DFT results

monoclinic V2OH2F2 [C2/c, No. 15], +1.2% shear deformation between [010] and [001] by hybrid DFT (HSE06) (remark: doubtful) => hole eff. mass (directional harmonic avg.) 4.363 m_0
tetragonal Cs2CdTiO4 [I-4, No. 82] by r²SCAN+D3(BJ) (remark: doubtful) => hole eff. mass (directional harmonic avg.) 2.713 m_0
cubic ordered Rb0.5Na0.5CuH2 [F-43m, No. 216] by DFT (PBEsol) => hole eff. mass (directional harmonic avg.) 0.542 m_0
cubic Sr4Al6O12Te [I-43m, No. 217] by mBJ (remark: doubtful) => hole eff. mass (directional harmonic avg.) 7.180 m_0
orthorhombic BaYLiSSe2 [Cmcm, No. 63] by AM05 => hole eff. mass (directional harmonic avg.) 0.525 m_0
tetragonal BaAgPSe4 [I-4, No. 82], same cell size and shape as BaAgPS4 by DFT (PBEsol) (remark: doubtful: it relaxed to a cell whose proportions differ from the given one's by over 8%) => hole eff. mass (directional harmonic avg.) 1.823 m_0, median energy of optical excitations 4.273 eV
triclinic ordered LiAl0.5Ga0.5S0.5Se1.5 [P1, No. 1] by TM => hole eff. mass (directional harmonic avg.) 0.602 m_0
rhombohedral SrBiFeZrO6 [R3, No. 146] by DFT (r2SCAN) (remark: not the ground state; doubtful) => hole eff. mass (directional harmonic avg.) 1.244 m_0
rhombohedral H6SeSBr2 [R3m, No. 160], biaxially strained by -0.5% in the (0001) plane by rev-vdW-DF2 (remark: doubtful) => hole eff. mass (directional harmonic avg.) 0.761 m_0
rhombohedral CBrAs [R3m, No. 160], biaxially strained by -0.5% in the (0001) plane by TASK => hole eff. mass (directional harmonic avg.) 1.616 m_0
rhombohedral PbNiC2O6 [R-3m, No. 166], under an applied pressure of 5 GPa by LAK => hole eff. mass (directional harmonic avg.) 3.179 m_0, largest on-site spin moment 1.748 μ_B
tetragonal YbAsO4 [I41/amd, No. 141] by DFT (PBEsol) (remark: 4f levels left out) => hole eff. mass (directional harmonic avg.) 2.686 m_0